Computed values

Formula & Functional & Remark & d(P–F) at the transition state for the bond being cleaved [Å] & Absolute value of the transition-state imaginary frequency, frozen slab [cm-1] & net charge on the adsorbate at the saddle point (Bader partitioning) [e] & Zero-point energy correction to the forward activation energy [eV] \\
\hline
elementary step PF$_3$* + * → PF$_2$* + F* on NiAl(100) with Al termination & rev-vdW-DF2 & further bonds break past the saddle & 2.23 & 200 & -2.12 & -0.02 \\